Calculated properties

[r²SCAN+rVV10] hydroxylated In2O3 (bixbyite) (111), 3.4 bridging OH/nm^2, reaction O-H* + InBr3 → O-InBr2* + HBr (first ligand exchange), lateral cell area of 1.78 nm²: In-O bond length of the newly formed bond in the product = 2.12 angstrom